DFT results

Al2In2N2PAs (Pmm2), +2% biaxial strain in the (100) plane, other dimensions held
functional: HSE
density of electronic states g(E) within roughly 0.2 eV on either side of the Fermi level: 0.072 states/eV per atom
E(ε) − E(0): 10.50 meV per atom
direction-averaged in-plane stress σip (positive for tension): 4.553 GPa

L12 TiAl3 (Pm-3m), +1% biaxial strain in the (001) plane
functional: GGA-PBEsol
density of electronic states g(E) within roughly 0.2 eV on either side of the Fermi level: 0.600 states/eV per atom
average electron speed at the Fermi level: 5.137 10⁵ m/s
E(ε) − E(0): 2.138 meV per atom
direction-averaged in-plane stress σip (positive for tension): 2.148 GPa

Pt2CuZn (Pmm2, no. 25)
functional: rMS-RPBEl
density of electronic states g(E) within roughly 0.2 eV on either side of the Fermi level: 0.434 states/eV per atom
average electron speed at the Fermi level: 6.081 10⁵ m/s

AgSn2 (Fm-3m), -0.8% biaxial strain in the (111) plane
functional: HSE
remark: doubtful
density of electronic states g(E) within roughly 0.2 eV on either side of the Fermi level: 0.487 states/eV per atom
average electron speed at the Fermi level: 11.24 10⁵ m/s

Fe4Ga3 (I4/mmm)
functional: r2SCAN+rVV10
density of electronic states g(E) within roughly 0.2 eV on either side of the Fermi level: 0.482 states/eV per atom
spin polarization near EF: -37.13 %
maximum atom-resolved spin moment: 2.705 Bohr magnetons

Ga2AlN2As (P3m1, no. 156)
functional: vdW-DF-cx
density of electronic states g(E) within roughly 0.2 eV on either side of the Fermi level: 0.157 states/eV per atom

BaPtAu4 (Cmmm, no. 65)
functional: optB88-vdW
density of electronic states g(E) within roughly 0.2 eV on either side of the Fermi level: 0.300 states/eV per atom

beta-zirconium monosilicide
functional: LDA
density of electronic states g(E) within roughly 0.2 eV on either side of the Fermi level: 0.290 states/eV per atom

MgAg6Al (P-6m2, no. 187)
functional: HSE
density of electronic states g(E) within roughly 0.2 eV on either side of the Fermi level: 0.280 states/eV per atom

Nb2Pd (Fmmm, no. 69), +1% biaxial strain in the (100) plane
functional: rev-vdW-DF2
density of electronic states g(E) within roughly 0.2 eV on either side of the Fermi level: 0.737 states/eV per atom
average electron speed at the Fermi level: 5.034 10⁵ m/s
E(ε) − E(0): 1.815 meV per atom
direction-averaged in-plane stress σip (positive for tension): 1.576 GPa

RhPdAs (F-43m)
functional: r²SCAN
density of electronic states g(E) within roughly 0.2 eV on either side of the Fermi level: 0.593 states/eV per atom
average electron speed at the Fermi level: 4.362 10⁵ m/s
direction-averaged Drude plasma frequency: 5.095 eV
⟨ρλ⟩ (orientational average): 11.86 10⁻¹⁶ Ω m²

Mn2FeZn (P4/mmm, no. 123)
functional: HSE
remark: doubtful: the cell isn't fully relaxed
density of electronic states g(E) within roughly 0.2 eV on either side of the Fermi level: 0.471 states/eV per atom
spin polarization near EF: -45.30 %
maximum atom-resolved spin moment: 3.978 Bohr magnetons